Q: What does DFT (PBEsol) give for Au2La3LiO6 in C2/m?
A: The energy of formation is -2.4 eV per atom.

Task: estimate the DFT (PBE) result for Mn3Co3In2N2 in Pmmm (remark: doubtful: it includes the strain energy of another functional's geometry).
Answer: energy of formation -0.1 eV per atom